Simulation summary

When GaNi12Fe2Ge (No. 139) is calculated with PET-OMat-S (machine-learned potential), the E_f is -0.18 eV per atom. We ran PBEsol on Pt4UB (No. 191) (+0.5% biaxial strain in the (11-20) plane) and found that its lattice strain perpendicular to the (11-20) planes is -0.487 %. When GaS (gallium monosulfide) (No. 58) is calculated with PBEsol, the conduction-band effective mass is 0.36 mₑ. When SnAu3Sr (No. 129) is calculated with HSE06, the density of states within about 0.2 eV of the Fermi energy is 0.391 states/eV per atom. When ZnSrSi (No. 187) is calculated with PBEsol, the density is 4.311 g/cm^3, the nearest-neighbor distance averaged over all atoms is 2.725 Å, the a-axis lattice constant is 4.193 Å, the unit cell dimension c is 4.581 Å and the ⟨d⟩ from the Sr site to its 12 NNs is 3.333 Å. In experiments on ZnSrSi (Ni2In type, P63/mmc), the density is 4.13 g/cm³ (direct density measurement). When OsCoSr2O6 (No. 87) is calculated with PBEsol, the E_f is -1.89 eV per atom. When PtCoFe14 (No. 139) is calculated with PBEsol, the total magnetic moment per atom is 2.28 μ_B/atom. When AlGeTaO6 (No. 102) (+3% uniaxial strain along [001], other dimensions held) is calculated with r2SCAN, the conduction-band effective mass is 0.74 mₑ. When CrNb3C2N2 (No. 156) (spins ferromagnetic) is calculated with v2-sregTM, the density of states within about 0.4 eV of the Fermi energy is 0.422 states/eV per atom, the DOS spin polarization near EF is 6.16 % and the largest single-site spin moment (m_max) is 1.792 μB. We ran r2SCAN+D3(BJ) on SiS2 (silicon(IV) sulfide) (No. 137) and found that its K0 is 37 GPa. When RuCo5Al4 (P4/mmm) (at 5 GPa) is calculated with PBEsol+DMFT, the max. long-lived d moment (PM state) is 0.458 μB, the maximum equal-time d-shell moment is 1.597 μB and the mass enhancement factor is 1.610. When WNb6 (No. 12) is calculated with PET-OMat-S (machine-learned potential), the lowest zone-center optical phonon frequency (negative if imaginary) is 88.16 cm⁻¹.